Computed values

compound & symmetry & case & method & average lattice thermal conductivity at 300 K (r2SCAN+rVV10) [W/m·K] & smallest eigenvalue of the κL tensor at 300 K (r2SCAN-BTE) [W/m·K] & κL,max/κL,min at 300 K (r2SCAN, BTE) & mean fractional phonon linewidth at T = 300 K from r²SCAN Boltzmann transport calculations [%] & fractional contribution of intermode tunnelling to κph at T = 300 K from the phonon Boltzmann equation in r2SCAN [%] \\
\hline
ordered Mg0.5Cd0.5Se & I-42d & temperature: 300 & Boltzmann equation in r²SCAN+rVV10 & 5.19 & 5.12 & 1.02 & 1.20 & 2.07 \\